Computed values

Crystal & Space group & System & Functional & Remark & Result \\
\hline
InAlAsSb & R3m & neutral Al-on-Sb antisite, 28-atom cell, from the pure elements & DFT-LDA & doubtful: it includes the strain energy of another functional's geometry & formation energy 2.50 eV \\
Ca2CdHgS4 & P3m1, No. 156 & - & HSEsol & - & calculated widest gap near the Fermi level 1.648 eV; calculated gap between filled and empty levels 1.648 eV \\
AuInPd3Sn & P3m1, No. 156 & neutral V_In, 36 atoms per supercell & GGA-PBE & - & density of states within about 0.4 eV of the Fermi level 0.439 states/eV per atom \\
Sc4SeTe5 & - & ultrathin sheet & GGA-PBE & - & calculated band gap 0.39 eV \\
GeO4Si & Cmmm, No. 65 & (010) slab, film 9.2 angstroms in thickness & optB88-vdW & doubtful: it includes the strain energy of another functional's geometry & surface energy 1.45 J/m2 \\
Bi4S5Te & - & ultrathin sheet & HSE06 hybrid DFT & - & calculated band gap 1.60 eV \\
HfSSe & P2/m & sheet, 2 layers & r2SCAN+D3(BJ) & - & electron effective mass 0.37 m_e \\
TaW2 & Fmmm, No. 69 & - & GGA-PBE & - & density of states within about 0.2 eV of the Fermi level 0.444 states/eV per atom; mean Fermi velocity 7.829 10⁵ m/s \\
Bi4S4SeTe & Cm, No. 8 & - & revTPSS & - & hole mass (harmonic mean over directions) 0.240 m_e \\
Pb2SeTe & P4/mmm, No. 123 & - & WC & doubtful: it includes the strain energy of another functional's geometry & energy of mixing from PbTe and PbSe in the Fm-3m structure 33.35 meV/atom \\
AlIn2O6Sc & P-6m2, No. 187 & neutral In_Al, 40-atom simulation cell, with respect to the elemental phases & GGA-PBE & doubtful: it includes the strain energy of another functional's geometry & formation energy 4.19 eV \\
C4Ge5Si4Sn3 & Cm, No. 8 & - & DFT-LDA & doubtful: it includes the strain energy of another functional's geometry & energy of mixing from Ge2SiC and Sn2SiC in the Pmn21 structure -10.39 meV/atom \\